Simulation summary

Crystal	Symmetry	Method	Result	lab value
Nd3Te4	I4/mmm	r²SCAN	density 6.19 g/cm³; states at Fermi level 0.305 per eV per atom	Nd3Te4 (cubic, I-43d): density = 7.41 g/cm³ (theoretical density)
NiBe2Zn	Fm-3m	r²SCAN	density 6.11 g/cm³; energy above competing phases 95 meV/atom; cohesive energy 3.62 eV/atom; states at Fermi level 0.29 per eV per atom	-